Calculated properties

Q: What does PBEsol+DMFT give for WRuSiGe3 [Cm]?
A: The theoretical band-gap energy is 0.0 eV.

Task: estimate the HSE06 result for ZnN6 [C2].
Answer: theoretical band-gap energy 5.0 eV

Task: estimate the PBEsol result for Sc2TiAlO [P4/mmm].
Answer: theoretical band-gap energy 0.0 eV

Task: estimate the BEEF-vdW result for orthorhombic BaCu3O4 [#65] ((010) in-plane biaxial strain of +3%).
Answer: theoretical band-gap energy 0.0 eV

Task: estimate the GFN1-xTB (tight binding) result for monoclinic B2AsP [#8].
Answer: theoretical band-gap energy 2.1 eV

Q: What does HISS+SOC give for rhombohedral InGa3AlN5 [#160]?
A: The theoretical band-gap energy is 2.7 eV.

Q: What does DD-r2SCANH give for tetragonal BeScAlSe4 [#82]?
A: The theoretical band-gap energy is 3.5 eV.

Q: What does TASK give for monoclinic NaTlSe3 [#8]?
A: The theoretical band-gap energy is 1.0 eV.